First-principles data

Ru2CoCuAl2 [Cmmm], (100) surface, 8.2 Å film / DFT-PBE / net magnetization 0.35 μB/atom
t-ZrO2, neutral V_Zr, Zr-rich environment, 48 atoms per supercell / DFT-PBE (remark: doubtful: it includes the strain energy of another functional's geometry) / defect formation energy 15.79 eV
ZnSiO3 [C2/m, #12], (001)-oriented surface, d_slab = 22.1 Å / DFT-PBEsol / valence band maximum below the vacuum level 7.66 eV
Sn3S2Se4 [Cm, #8], free-standing 2D crystal, 2 monolayers / PET-OMat-S+D3(BJ) (machine-learned potential) / cleavage energy E_cl 0.37 J/m^2
ordered Sn0.5Ge0.25Si0.25 [R3m, #160], Sb_Sn (next to 1 Ge and 3 Si), 25% Sb substitution / vdW-DF2 / D(E) averaged from about 0.4 eV below to about 0.4 eV above E_F 0.245 states/eV per atom
VO2(R), (100)-oriented surface, d_slab = 6.9 Å / DFT-PBE / D(E) averaged from about 0.2 eV below to about 0.2 eV above E_F 0.399 states/eV per atom / spin polarization ratio near the Fermi energy 99.51 % / largest local magnetic moment (spin contribution) 1.113 Bohr magnetons
In2Te3 [R-3m] / PBE+D3(BJ) / D(E) averaged from about 0.2 eV below to about 0.2 eV above E_F 0.275 states/eV per atom
HfTi2WSi8 [Pm, #6], neutral V_Si (site 3 of 8), 24-atom supercell / DFT-PBEsol / D(E) averaged from about 0.4 eV below to about 0.4 eV above E_F 0.307 states/eV per atom
RbAgHfTe3 [P2_1/m, #11], (001)-oriented surface, d_slab = 10.0 Å / PW91 / electron affinity (EA) 4.23 eV
WGeSi [I4mm, #107] / DFT-PBE / lowest zone-center optical phonon frequency (negative if imaginary) 177.3 cm^-1
NiZnSn2 [P-3m1], (10-10) surface, 10.8 Å film / DFT-PBE / E_vac − E_F 4.30 eV
TiSi2-type TiGe2, Zn_Ge, sublattice concentration 1/24 / r2SCAN+D3(BJ) / D(E) averaged from about 0.4 eV below to about 0.4 eV above E_F 0.382 states/eV per atom